Calculated properties

C14H24N2NiO15P4 (C2/c), at 2 GPa | rVV10 | magnetic moment per atom: 0.03 μB per atom